Computed values

Compound  Case  Functional  Remark  Result
(100) HfF₄ with one additional HfF₄ unit  ligand transfer F* + SiHCl(CH3)2 → Cl* + SiHF(CH3)2, which hands Cl to the added Hf atom (originally bonded to 6 F), in-plane supercell area: 1.52 nm2  RPBE//r2SCAN+rVV10  not checked against measurements  energy of the most strongly bound state found (relative to the separated reactants) 0.31 eV; reaction energy (from the most strongly bound state found to the separated products) -0.31 eV
amorphous AlOF model  ligand transfer F* + Zn(C2H5)2 → C2H5* + ZnF(C2H5), which hands C2H5 to a top Al atom (originally bonded to 4 F and 2 O), in-plane supercell area: 1.39 nm2  r2SCAN+rVV10  not checked against measurements; one site of one small amorphous model; the starting site has a lower form  energy of the most strongly bound state found (relative to the separated reactants) -1.43 eV